Compound	System	Method	Remark	Result
Si(100)-(2×1), with one H on each dimer atom	reaction Si-H* + BCl3 → Si-BCl2* + HCl (ligand exchange on a hydrogen-ended surface), 1.18 nm² cell	transition-state theory on HSE06-D3(BJ)//r2SCAN+rVV10	not checked against measurements	decadic logarithm of the rate per available site in 1/s, from the gas phase over the barrier, at 1 Torr and 100 °C -13.0; decadic logarithm of the rate per available site in 1/s, from the gas phase over the barrier, at 1 Torr and 200 °C -9.9; decadic logarithm of the rate per available site in 1/s, from the gas phase over the barrier, at 1 Torr and 300 °C -7.8; decadic logarithm of the rate per available site in 1/s, from the gas phase over the barrier, at 1 Torr and 400 °C -6.3; log₁₀ of the first-order rate constant for reaction from the adsorbed state, in s⁻¹, at 100 °C -6.6; log₁₀ of the first-order rate constant for reaction from the adsorbed state, in s⁻¹, at 200 °C -2.6
hydroxylated α-cristobalite SiO2(101) with 4.9 single silanols per nm²	etch step (*O)3Si(OH) + H2O(g) → (*O)2Si(OH)2 + *OH (H2O breaking the Si-O back bond), 1.63 nm² supercell	transition-state theory on HSE06-D3(BJ)//r2SCAN+rVV10	r2SCAN+rVV10 missed its lab check on barriers	log10 of the rate in s⁻¹ at which a free site reacts over the barrier with the gas at 1 Torr, 25 °C -15.9; log10 of the rate in s⁻¹ at which a free site reacts over the barrier with the gas at 1 Torr, 250 °C -8.4; log10 of the rate in s⁻¹ at which a free site reacts over the barrier with the gas at 1 Torr, 600 °C -4.4; log10 of the first-order rate constant in s⁻¹ for reaction of the adsorbed reactant at 25 °C -15.8; log10 of the first-order rate constant in s⁻¹ for reaction of the adsorbed reactant at 250 °C -3.8; log10 of the first-order rate constant in s⁻¹ for reaction of the adsorbed reactant at 600 °C 2.6
Cl-terminated Si0.5Ge0.5(100)-(2×1) with one Cl per dimer atom	etch step (*Ge)(*Si)(*SiCl)GeCl + HCl(g) → (*Si)(*SiCl)GeCl2 + *GeH (HCl breaking the Ge-Ge back bond), at the Ge that starts bonded to Cl at 2.16, Si at 2.40, Si at 2.47 and Ge at 2.44 Å, whose 2.44 Å bond breaks, 1.22 nm² cell	transition-state theory on r2SCAN+rVV10	this method missed its lab check on barriers; a lower path may exist; one random arrangement of the alloy	log base 10 of the number of barrier crossings per second per open site from the gas at 25 °C and 1 Torr -25.3; log base 10 of the number of barrier crossings per second per open site from the gas at 250 °C and 1 Torr -13.3; log base 10 of the number of barrier crossings per second per open site from the gas at 600 °C and 1 Torr -6.8; base-10 logarithm of the first-order rate constant in s⁻¹ for reaction of the adsorbed reactant at 25 °C -19.0; base-10 logarithm of the first-order rate constant in s⁻¹ for reaction of the adsorbed reactant at 250 °C -6.1
Ge(100)-(2×1), with one H on each dimer atom	etch step (*Ge)2(*GeH)GeF + H2O(g) → (*Ge)2GeF(OH) + *GeH2 (H2O breaking the Ge-Ge dimer bond), 1.28 nm² cell	transition-state theory on RPBE//r2SCAN+rVV10	r2SCAN+rVV10 missed its lab check on barriers	log base 10 of the number of barrier crossings per second per open site from the gas at 25 °C and 1 Torr -17.0; log base 10 of the number of barrier crossings per second per open site from the gas at 250 °C and 1 Torr -8.7; log base 10 of the number of barrier crossings per second per open site from the gas at 600 °C and 1 Torr -4.1